HSE06 gives a nitrogen atom occupying an oxygen lattice site in C-type yttria (remark: not checked against measurements) a no-phonon line energy for electron trapping by the defect in charge state 0 of 3.22 eV, a relaxation energy for electron capture in charge state 0 of 1.10 eV, a mean energy of the phonons coupled to electron capture by a center of charge 0 of 52 meV, a Huang–Rhys factor S (lower bound, electron capture, q = 0) of 21.2, a classical barrier for nonradiative electron capture in the 0 charge state of 1.03 eV and a free-to-bound emission peak (radiative electron capture, initial q = 0) of 2.13 eV.

r2SCAN+rVV10 with HSE06 band edges gives a tungsten atom occupying a cadmium lattice site in wurtzite cadmium selenide a zero-phonon line for hole capture in charge state +1 of 1.33 eV.